DFT results

PET-OMAD-S (machine-learned potential) run on GePt₆SiTa (P6̄) finished: bulk modulus B_0 = 213 GPa
PET-OMat-S (machine-learned potential) run on La-Pd-Pt compound LaPdPt₄ (Cmmm) finished: bulk modulus B_0 = 163 GPa
PET-MAD-S 1.6 (machine-learned potential) run on ordered Al₀.₁₂₅In₀.₁₂₅Ga₀.₇₅Sb₀.₇₅As₀.₂₅ (Imm2) finished: bulk modulus B_0 = 50 GPa
DFT-PBEsol run on ordered ZnSe₀.₅S₀.₅ (P4̄m2) finished: bulk modulus B_0 = 72 GPa
PET-OMat-S (machine-learned potential) run on rock-salt NaCl (Fm-3m) finished: bulk modulus B_0 = 24 GPa [measured: bulk modulus 25 GPa (rocksalt, adiabatic)]
PET-MAD-S 1.6 (machine-learned potential) run on Sc5InN6 (C2/m) finished: bulk modulus B_0 = 192 GPa
DFT-PBEsol run on ordered GeTe₀.₂₅S₀.₇₅ (R3m) finished: bulk modulus B_0 = 35 GPa
DFT-PBEsol run on ordered Sn₀.₂₅Ge₀.₂₅Si₀.₅O₂ (Cmm2) finished: bulk modulus B_0 = 246 GPa
PET-OMAD-S (machine-learned potential) run on Sn2SiGe3 (Cm) finished: bulk modulus B_0 = 57 GPa
DFT (LDA) run on ordered CdSe₀.₅S₀.₅ (P4̄m2) finished: bulk modulus B_0 = 60 GPa
PET-OMAD-S (machine-learned potential) run on ordered In₀.₅Ga₀.₅Sb (P3m1) finished: bulk modulus B_0 = 44 GPa
DFT-PBE run on Br₆CsRbTe (F4̄3m) finished: bulk modulus B_0 = 8 GPa